monoclinic C10H12CuN2O8S2 (space group P2_1/c, monoclinic) by r²SCAN+rVV10 → B/G ratio 2.68, longitudinal elastic wave velocity (vl) 4.23 km s⁻¹, transverse sound velocity 2.11 km s⁻¹, Debye velocity 2.37 km s⁻¹, Debye temp. 331 K, minimum lattice thermal conductivity κ_min 1.0 W/(m K)